We ran HSEsol on Ti2MoSi2 [C2/m, #12] and found that its calculated Eg is 0.0 eV.
When Sn2HfSiO6 [R3, #146] ((0001) plane strained biaxially by -1%) is calculated with G0W0+BSE, the optical gap (lowest bright exciton) is 4.410 eV and the n at 589 nm including e–h interaction is 2.165.
We ran rVV10 on BiInSb2S6 [R3m] and found that its atomic volume is 25 Å^3/atom.
When BaSrPF [P4/nmm] is calculated with hybrid DFT (HSE06), the calculated Eg is 2.1 eV.
We ran rVV10+SOC on Hf2WS3Te3 [P3m1, #156] and found that its calculated Eg is 0.0 eV.
We ran DFT (PBEsol) on Ge4SSeTe2 [R3m, #160] (under 4.5 GPa pressure) and found that its atomic volume is 22 Å^3/atom.
When Fe2AlSi [P4/mmm] (-3.6% biaxial strain in the (100) plane) is calculated with DFT (r2SCAN), the cell parameter along the c axis is 5.384 Å, the theoretical density is 6.711 g/cm³, the average nearest-neighbor distance ⟨dNN⟩ is 2.358 Å, the d_min(Al–first shell) is 2.419 Å, the first-shell Al bond distance (max.) is 2.863 Å and the out-of-plane strain ε⊥ for the (100) orientation is 3.128 %.
We ran DFT (r2SCAN) on rubidium iodate [R3m, #160] and found that its wavenumber of the lowest-lying optical phonon at the Brillouin zone centre (negative if imaginary) is 80.60 1/cm.
We ran DFT (r2SCAN) on PbSi2Ge2 [Cm, #8] and found that its theoretical density is 5.511 g/cm³, its average nearest-neighbor distance ⟨dNN⟩ is 2.452 Å, its lattice parameter a is 13.65 Å, its unit-cell parameter b is 4.093 Å, its cell parameter along the c axis is 10.07 Å and its ∠(a, c) of the conventional cell is 119.0 deg.
We ran hybrid DFT (HSE06) on K2CdSnS3Se [Cm] and found that its wavenumber of the lowest-lying optical phonon at the Brillouin zone centre (negative if imaginary) is 55.73 1/cm.
We ran DFT (r2SCAN) on Ba3Ta2O8 [R-3m] and found that its atomic volume is 17 Å^3/atom.
We ran DFT (PBEsol) on Pb3SnS4 [R-3m, #166] (under 4 GPa pressure) and found that its wavenumber of the lowest-lying optical phonon at the Brillouin zone centre (negative if imaginary) is 46.71 1/cm.
We ran DFT (PBEsol) on MnCdSe2 [R-3m, #166] and found that its C33 is 32.56 GPa, its C44 is -3.72 GPa and its maximum spin magnetic moment on a single atom is 2.558 Bohr magnetons.
When Hf2PtS3Se3 [P3m1, #156] is calculated with rVV10, the wavenumber of the lowest-lying optical phonon at the Brillouin zone centre (negative if imaginary) is 20.67 1/cm.
When Cd4HgSeTe4 [I-4m2] is calculated with HISS, the electron effective mass is 0.09 m0.
We ran hybrid DFT (HSE06) on YMgB4 [P6/mmm, #191] ((1+1) SL) and found that its calculated Eg is 0.0 eV.
We ran HSE06+D3(BJ) on YBiS2Se [P2/m, #10] (remark: doubtful) and found that its hole effective mass mh* harmonically averaged over directions is 0.902 m0.
We ran hybrid DFT (HSE06) on AuSn2In [I4/mmm] (on the lattice of AuAg2In) and found that its calculated Eg is 0.0 eV.
When HfAuMg2 [F-43m] is calculated with SCAN, the calculated Eg is 0.0 eV.
When Y4CNO2 [I4/mmm, #139] is calculated with OFR2 (remark: doubtful: it includes the strain energy of another functional's geometry), the heat of formation is -2.2 eV/atom.
When Mg2TiSe4 [Fd-3m] (at 1.5 GPa) is calculated with PET-OMAD-S (machine-learned potential), the wavenumber of the lowest-lying optical phonon at the Brillouin zone centre (negative if imaginary) is 58.24 1/cm.
We ran DFT (r2SCAN) on InAlPSb [R3m] (-1.2% uniaxial strain along [1-100]) and found that its atomic volume is 27 Å^3/atom.
We ran DFT (PBEsol) on AuP [Imma, #74] (remark: doubtful) and found that its cell parameter along the c axis is 5.447 Å.
When InGa5N5Sb [P3m1, #156] is calculated with vdW-DF3-opt1, the density of states N(E) averaged over approximately EF ± 0.4 eV is 0.121 states/eV per atom.
When Co2LiSn [Fm-3m, #225] (in the unit cell of Co2FeSn) is calculated with r²SCAN+rVV10, the magnetization M is 0.0 μ_B/atom.
We ran hybrid DFT (HSE06) on Ga3AlBP5 [R3m] (-2.25% uniaxial strain along [11-20]) (remark: without LO-TO splitting) and found that its top zone-centre optical mode is 728 1/cm.
When barium metatantalate [C2/m, #12] is calculated with TASK (remark: doubtful), the hole effective mass mh* harmonically averaged over directions is 1.314 m0.
When Cu3Au-type Ni3In (+2.4% [001] uniaxial strain) is calculated with DFT (PBEsol), the atomic volume is 13 Å^3/atom.
When Al4SiGe3P4 [Cm, #8] is calculated with PBEsol+D3, the calculated direct gap Eg,dir is 0.706 eV.
When Ti3TaN [Pm-3m, #221] is calculated with DFT (LDA), the density of states N(E) averaged over approximately EF ± 0.2 eV is 0.553 states/eV per atom.
We ran hybrid DFT (HSE06) on Lu2Hf2O5Se2 [I4/mmm, #139] (in the unit cell of La2Hf2O5Se2) and found that its calculated direct gap Eg,dir is 3.158 eV.
We ran hybrid DFT (HSE06) on Ba2IrO3 [Immm, #71] and found that its wavenumber of the lowest-lying optical phonon at the Brillouin zone centre (negative if imaginary) is 82.74 1/cm.